Calculated properties

HISS run on BaCaAg2P2 (P-3m1, no. 164) finished: volume per atom = 23 Å³ per atom